Calculated properties

compound & system & method & remark & q(E$_{F}$ = E$_{VBM}$), a-InGaZnO$_{4}$ [e] & defect charge state with the Fermi level at the conduction band edge of amorphous InGaZnO$_{4}$ [e] \\
\hline
V_O + 2 H near the amorphous SiO$_{2}$/amorphous InGaZnO$_{4}$ interface, model 2 & 0.5 Å into the amorphous InGaZnO4 from interface 1 & HISS & one site in one model; shallow levels aren't counted; the passivant doesn't stay bonded at the defect; a nearby site is lower; a lower state of another sort isn't counted; includes a wider rearrangement of the stack & 4 & 0.00 \\
tin on the gallium site with added hydrogen near the interface of a-Al$_{2}$O$_{3}$ on a-InGaZnO$_{4}$ & 0.6 Å into the amorphous InGaZnO4 from interface 1 & TASK & one site in one model; shallow levels aren't counted; includes a wider rearrangement of the stack & 2 & 0.00 \\